Calculated properties

Crystal, Symmetry, Case, Functional, Remark, Result
Cr3TaCN3, P3m1, -, DFT (r2SCAN), -, "near-Fermi-level density of states (DOS, window half-width ≈ 0.2 eV) 0.395 states/eV per atom"
NbRu2Al, Fm-3m, "(110) surface plane, film 8.6 angstroms in thickness", vdW-DF-cx, -, "near-Fermi-level density of states (DOS, window half-width ≈ 0.2 eV) 0.555 states/eV per atom"
titanium monosilicide (TiSi), -, "(010)-oriented film, ~8 Å thick", DFT-LDA, -, "near-Fermi-level density of states (DOS, window half-width ≈ 0.2 eV) 0.887 states/eV per atom"
Pt2Al3, P-3m1, -, DFT (PBE), -, "near-Fermi-level density of states (DOS, window half-width ≈ 0.2 eV) 0.173 states/eV per atom"
Ti2GaAs3, P-6m2, "(11-20) surface plane, film 7.2 angstroms in thickness", DFT (PBE), -, "near-Fermi-level density of states (DOS, window half-width ≈ 0.2 eV) 0.478 states/eV per atom"
Ag2CuSn, Pm, "(010) surface plane, film 11.5 angstroms in thickness", DFT (r2SCAN), -, "near-Fermi-level density of states (DOS, window half-width ≈ 0.2 eV) 0.318 states/eV per atom"
PtTe, R-3m, -, rev-vdW-DF2, -, "near-Fermi-level density of states (DOS, window half-width ≈ 0.2 eV) 0.482 states/eV per atom; average Fermi velocity 7.885 10⁵ m/s"
Zr2CN, R-3m, "(10-10) surface plane, film 3.8 angstroms in thickness", DFT (PBE), -, "near-Fermi-level density of states (DOS, window half-width ≈ 0.2 eV) 0.421 states/eV per atom"
WMo3, Cmmm, -, PW91, -, "near-Fermi-level density of states (DOS, window half-width ≈ 0.2 eV) 0.586 states/eV per atom; average Fermi velocity 7.402 10⁵ m/s"
TaSe2, P63/mmc, "sheet, 4 layers", DFT (PBE), -, "near-Fermi-level density of states (DOS, window half-width ≈ 0.2 eV) 0.803 states/eV per atom"
ZrSnSe4, C2/m, "atomically thin sheet, layer count 2", PBE+D3(BJ), -, "near-Fermi-level density of states (DOS, window half-width ≈ 0.2 eV) 0.228 states/eV per atom"
Ga2TeSe, R-3m, "(11-20) surface, 7.9 Å film", DFT (PBEsol), doubtful, "near-Fermi-level density of states (DOS, window half-width ≈ 0.2 eV) 0.457 states/eV per atom"
PbGeSi6C6Sn2, Pm, "atomically thin sheet, layer count 2", rVV10, -, "near-Fermi-level density of states (DOS, window half-width ≈ 0.2 eV) 0.174 states/eV per atom"
A7 antimony, -, "(0001) surface plane, film 18.4 angstroms in thickness", DFT (PBEsol), -, "near-Fermi-level density of states (DOS, window half-width ≈ 0.2 eV) 0.114 states/eV per atom"
Mg3Cd, P6_3/mmc, "(0001) surface plane, film 7.7 angstroms in thickness", DFT (PBE), -, "near-Fermi-level density of states (DOS, window half-width ≈ 0.2 eV) 0.564 states/eV per atom"
ThRu2B2, Fddd, -, r2SCAN+SOC, -, "near-Fermi-level density of states (DOS, window half-width ≈ 0.2 eV) 0.286 states/eV per atom"
Fe4Co, I4/m, "(110) surface plane, film 13.5 angstroms in thickness", DFT (PBE), -, "near-Fermi-level density of states (DOS, window half-width ≈ 0.2 eV) 0.715 states/eV per atom; electron spin polarization in an energy window around EF -33.53 %; largest local spin magnetic moment μ_spin 2.928 μB"
CuSeS, Pca2_1, "(100) surface plane, film 9.0 angstroms in thickness", WC, -, "near-Fermi-level density of states (DOS, window half-width ≈ 0.2 eV) 0.659 states/eV per atom"
Ti3CrCN3, Cm, -, DFT (r2SCAN), -, "near-Fermi-level density of states (DOS, window half-width ≈ 0.2 eV) 0.263 states/eV per atom; electron spin polarization in an energy window around EF -47.19 %; largest local spin magnetic moment μ_spin 1.965 μB"
TiPtSiGe, Pmn2_1, -, DFT (PBE), -, "near-Fermi-level density of states (DOS, window half-width ≈ 0.2 eV) 0.422 states/eV per atom"
TiWRu2, P4/mmm, "(110) surface, 8.4 Å film", DFT-LDA, -, "near-Fermi-level density of states (DOS, window half-width ≈ 0.2 eV) 0.910 states/eV per atom"
TiTaN2, P-3m1, -, DFT (PBEsol), -, "near-Fermi-level density of states (DOS, window half-width ≈ 0.2 eV) 0.560 states/eV per atom; average Fermi velocity 3.499 10⁵ m/s"
SrCa5, C2/m, "(100) surface, 6.5 Å film", DFT (r2SCAN), doubtful, "near-Fermi-level density of states (DOS, window half-width ≈ 0.2 eV) 1.333 states/eV per atom"
WMoTe4, Pmn21, "sheet, 2 layers", r2SCAN+rVV10, -, "near-Fermi-level density of states (DOS, window half-width ≈ 0.2 eV) 0.160 states/eV per atom"